DFT results

| Compound | Case | Method | Remark | r_max(Co–C), adsorbate-internal bonds [angstrom] | Internal C-C bond length of the adsorbate [angstrom] |
|---|---|---|---|---|---|
| CoCp2 adsorbed on Co/Si-terminated CoSi(100) precovered with 6.4 Cl per nm² | supercell area of 1.56 nm² | rev-vdW-DF2 | includes a transfer of charge that depends on the cell, and is probably overstated | 2.04 | 1.43 |